Calculated properties

Q: What does r2SCAN molecular dynamics give for the recoil ejection of SiCl from the surface of H-terminated Si(111) (initially one H per surface Si) with 2.6 H atoms per nm² replaced by Cl (1.15 nm² cell, 0 K, one simulation of a 9.603 eV kick along the outward normal to the whole SiCl unit, which is anchored by 3 Si-Si bonds and whose Si sits 2.08 Å below the top atom)?
A: The perpendicular kinetic energy E_⊥ of SiCl at 9.69 fs is 8.68 eV, the perpendicular kinetic energy E_⊥ of SiCl at 20.19 fs is 6.51 eV, the perpendicular kinetic energy E_⊥ of SiCl at 33.98 fs is 3.98 eV, the perpendicular kinetic energy E_⊥ of SiCl at 49.37 fs is 2.62 eV, the perpendicular kinetic energy E_⊥ of SiCl at 69.17 fs is 1.67 eV and the perpendicular kinetic energy E_⊥ of SiCl at 93.37 fs is 1.02 eV.